orthorhombic CsCuF5 [Immm] by DFT (r2SCAN) => electron density of states mass 3.8 m_e, effective density of conduction states at 300 K 1.8e+20 per cm³, distance to the next conduction band of its spin 0.42 eV, hole mass 0.58 m_e, hole density of states mass 2.8 m_e, effective density of valence states at 300 K 1.2e+20 per cm³
rhombohedral HNbSTe [R3m] by r²SCAN+rVV10 => electron density of states mass 2.5 m_e, effective density of conduction states at 300 K 9.7e+19 per cm³, distance to the next conduction band 0.84 eV, hole mass 0.71 m_e, hole density of states mass 2.4 m_e, effective density of valence states at 300 K 9e+19 per cm³
Ag3MoCl7 [Cm] by r²SCAN+U+rVV10 => electron density of states mass 1.3 m_e, effective density of conduction states at 300 K 3.7e+19 per cm³, distance to the next conduction band of its spin 2.63 eV, distance to the conduction bottom of the other spin 2.02 eV, hole mass 4.8 m_e, hole density of states mass 4.2 m_e
orthorhombic Cd2Se3Zn [Imm2] by r²SCAN+rVV10 => electron density of states mass 0.11 m_e, effective density of conduction states at 300 K 8.6e+17 per cm³, distance to the next conduction band 2.60 eV, hole mass 0.65 m_e, hole density of states mass 1.0 m_e, effective density of valence states at 300 K 2.6e+19 per cm³
cubic perovskite AgF3Zn by DFT (r2SCAN) => electron density of states mass 0.44 m_e, effective density of conduction states at 300 K 7.3e+18 per cm³, hole mass 1.3 m_e, hole density of states mass 8.4 m_e, effective density of valence states at 300 K 6.1e+20 per cm³, distance to the next valence band 0.00 eV
monoclinic Cu2NaP2Rb3 [Pm] by r²SCAN+rVV10 => electron density of states mass 0.53 m_e, effective density of conduction states at 300 K 9.7e+18 per cm³, distance to the next conduction band 0.35 eV, hole mass 3.5 m_e, hole density of states mass 6.7 m_e, effective density of valence states at 300 K 4.3e+20 per cm³
Ba2Mg7F18 [P-1] by DFT (r2SCAN) => electron density of states mass 0.51 m_e, effective density of conduction states at 300 K 9.2e+18 per cm³, distance to the next conduction band 1.48 eV, hole mass 30 m_e, hole density of states mass 25 m_e, effective density of valence states at 300 K 3.1e+21 per cm³
monoclinic Cl5CsCuY [C2/c] by r²SCAN+rVV10 => electron density of states mass 1.1 m_e, effective density of conduction states at 300 K 2.7e+19 per cm³, distance to the next conduction band 0.30 eV, hole mass 9.5 m_e, hole density of states mass 11 m_e, effective density of valence states at 300 K 9.6e+20 per cm³
orthorhombic Ba3S4SnTe [Cmcm] by r²SCAN+rVV10 => electron density of states mass 0.59 m_e, effective density of conduction states at 300 K 1.1e+19 per cm³, distance to the next conduction band 0.20 eV, hole mass 1.2 m_e, hole density of states mass 3.5 m_e, effective density of valence states at 300 K 1.6e+20 per cm³
triclinic CaO4V2 [P1] by r²SCAN+U => electron density of states mass 7.9 m_e, effective density of conduction states at 300 K 5.6e+20 per cm³, distance to the next conduction band of its spin 0.02 eV, distance to the conduction bottom of the other spin 0.40 eV, hole mass 9.4 m_e, hole density of states mass 3.9 m_e
Pu(SO4)(TeO3) [P21/c] by r²SCAN+rVV10 => electron density of states mass 18 m_e, effective density of conduction states at 300 K 1.9e+21 per cm³, distance to the next conduction band of its spin 0.00 eV, distance to the conduction bottom of the other spin 0.97 eV, hole mass 10 m_e, hole mass within layers 7.8 m_e
orthorhombic AsAuRb2 [Cmcm] by r²SCAN+rVV10 => electron density of states mass 0.42 m_e, effective density of conduction states at 300 K 6.8e+18 per cm³, distance to the next conduction band 0.39 eV, hole mass 2.1 m_e, hole density of states mass 2.0 m_e, effective density of valence states at 300 K 6.9e+19 per cm³
monoclinic Be2HP [Pm] by DFT (r2SCAN) => electron density of states mass 1.2 m_e, effective density of conduction states at 300 K 3.2e+19 per cm³, distance to the next conduction band 0.27 eV, hole mass 0.60 m_e, hole density of states mass 0.98 m_e, effective density of valence states at 300 K 2.4e+19 per cm³
FrTlBr2 [R-3m] by r²SCAN+rVV10 => electron density of states mass 0.43 m_e, effective density of conduction states at 300 K 7.1e+18 per cm³, distance to the next conduction band 1.79 eV, hole mass 1.8 m_e, hole density of states mass 6.0 m_e, effective density of valence states at 300 K 3.7e+20 per cm³
monoclinic O6Ra3Rh [C2/m] by DFT (r2SCAN) => electron density of states mass 2.0 m_e, effective density of conduction states at 300 K 7.2e+19 per cm³, distance to the next conduction band of its spin 0.18 eV, hole mass 2.7 m_e, hole density of states mass 2.6 m_e, effective density of valence states at 300 K 1.1e+20 per cm³
orthorhombic Ag2Br4NaRb [I222] by r²SCAN+rVV10 => electron density of states mass 0.54 m_e, effective density of conduction states at 300 K 9.9e+18 per cm³, distance to the next conduction band 1.90 eV, hole mass 0.68 m_e, hole density of states mass 0.73 m_e, effective density of valence states at 300 K 1.6e+19 per cm³
monoclinic Br2HgITl [P21/m] by r²SCAN+rVV10 => electron density of states mass 1.7 m_e, effective density of conduction states at 300 K 5.4e+19 per cm³, distance to the next conduction band 0.09 eV, hole mass 1.4 m_e, hole density of states mass 2.8 m_e, effective density of valence states at 300 K 1.2e+20 per cm³
monoclinic Ag3ScTe6Y2 [C2/m] by r²SCAN+rVV10 => electron density of states mass 1.3 m_e, effective density of conduction states at 300 K 3.8e+19 per cm³, distance to the next conduction band 0.25 eV, hole mass 0.30 m_e, hole density of states mass 0.45 m_e, effective density of valence states at 300 K 7.5e+18 per cm³
(H3O)Fe(H5O2)F5·2H2O [Pc] by r²SCAN+U+rVV10 => electron density of states mass 34 m_e, effective density of conduction states at 300 K 4.9e+21 per cm³, distance to the next conduction band of its spin 0.00 eV, hole mass 25 m_e, hole density of states mass 11 m_e, effective density of valence states at 300 K 9.4e+20 per cm³
monoclinic C12H8CuN8NiO4 [C2/c] by r²SCAN+rVV10 => electron density of states mass 12 m_e, effective density of conduction states at 300 K 1e+21 per cm³, distance to the next conduction band of its spin 0.00 eV, distance to the conduction bottom of the other spin 0.88 eV, hole mass 25 m_e, hole density of states mass 8.4 m_e
monoclinic C10H8CdN2O2S2 [P21/c] by r²SCAN+rVV10 => electron density of states mass 6.8 m_e, effective density of conduction states at 300 K 4.5e+20 per cm³, distance to the next conduction band 0.00 eV, hole mass 4.7 m_e, hole density of states mass 6.9 m_e, effective density of valence states at 300 K 4.5e+20 per cm³
monoclinic MgO8V4 [Pm] by r²SCAN+U => electron density of states mass 11 m_e, effective density of conduction states at 300 K 8.6e+20 per cm³, distance to the next conduction band of its spin 0.00 eV, distance to the conduction bottom of the other spin 0.94 eV, hole mass 2.5 m_e, hole density of states mass 2.6 m_e
orthorhombic Mg2N3Nb [Cmc21] by DFT (r2SCAN) => electron density of states mass 1.3 m_e, effective density of conduction states at 300 K 3.7e+19 per cm³, distance to the next conduction band 0.52 eV, hole mass 1.9 m_e, hole density of states mass 6.5 m_e, effective density of valence states at 300 K 4.2e+20 per cm³
MgMnInCl5 [C2/c] by r²SCAN+U+rVV10 => electron density of states mass 3.9 m_e, effective density of conduction states at 300 K 1.9e+20 per cm³, distance to the next conduction band of its spin 0.00 eV, hole mass 1.5 m_e, hole density of states mass 1.8 m_e, effective density of valence states at 300 K 6.3e+19 per cm³